formula & case & functional & shortest nonbonded distance from adsorbate H to surface Cl [Å] & largest change in Br-H bond length on adsorption [Å] \\
\hline
HBr on 1 ML Cl-capped Ge(111) (one Cl atop each top Ge) & not dissociated, surface concentration 0.80E14 cm-2 & r2SCAN+rVV10 & 2.85 & 0.003 \\